Computed values

GaAs [#216], ordered Mg-for-Ga substitution (1 per 8 Ga sites), charge-neutral Ga7MgAs8 cell with F-43m symmetry, under [111] uniaxial tensile stress, remaining stresses zero by r²SCAN -> elastic strain energy per atom under a tensile strain of 1% 0.7 meV/atom, elastic strain energy per atom under a tensile strain of 2.5% 4.4 meV/atom, elastic strain energy per atom under a tensile strain of 5% 17.3 meV/atom, elastic strain energy per atom under a tensile strain of 7.5% 38.5 meV/atom, elastic strain energy per atom under a tensile strain of 10% 67.5 meV/atom, elastic strain energy per atom under a tensile strain of 12.5% 102.8 meV/atom
Si [#227], ordered Sb-for-Si substitution (1 per 16 Si sites), charge-neutral Si15Sb cell with F-43m symmetry, under [111] uniaxial tensile stress, remaining stresses zero by r²SCAN -> elastic strain energy per atom under a tensile strain of 1% 0.9 meV/atom, elastic strain energy per atom under a tensile strain of 2.5% 5.7 meV/atom, elastic strain energy per atom under a tensile strain of 5% 22.7 meV/atom, elastic strain energy per atom under a tensile strain of 7.5% 51.0 meV/atom, elastic strain energy per atom under a tensile strain of 10% 89.8 meV/atom, elastic strain energy per atom under a tensile strain of 12.5% 136.3 meV/atom
AlN [P63mc], ordered alloy with Sc on 1 of 2 Al sites, wurtzite structure, neutral AlScN2 cell of symmetry P3m1, Sc fills whole (0001) planes, in tension along [0001], other stresses relaxed by r²SCAN -> elastic strain energy per atom under a tensile strain of 1% 0.5 meV/atom, elastic strain energy per atom under a tensile strain of 2.5% 3.3 meV/atom, elastic strain energy per atom under a tensile strain of 5% 14.5 meV/atom, elastic strain energy per atom under a tensile strain of 7.5% 34.8 meV/atom, elastic strain energy per atom under a tensile strain of 10% 64.6 meV/atom, elastic strain energy per atom under a tensile strain of 12.5% 103.5 meV/atom
Ge [Fd-3m], in tension along [110], other stresses relaxed by r²SCAN -> elastic strain energy per atom under a tensile strain of 30% 401.7 meV/atom
GaN [#186], ordered Al-for-Ga substitution (1 per 6 Ga sites), wurtzite phase, neutral Ga5AlN6 cell with P31m symmetry, sheared on the (10-10) plane in the [-12-10] direction, all other stresses relaxed to zero by r²SCAN -> elastic strain energy per atom at a shear strain of 1.4% 0.8 meV/atom, elastic strain energy per atom at a shear strain of 3.5% 5.0 meV/atom, elastic strain energy per atom at a shear strain of 7% 19.9 meV/atom, elastic strain energy per atom at a shear strain of 10.5% 44.2 meV/atom, elastic strain energy per atom at a shear strain of 14% 77.0 meV/atom, elastic strain energy per atom at a shear strain of 17.5% 116.8 meV/atom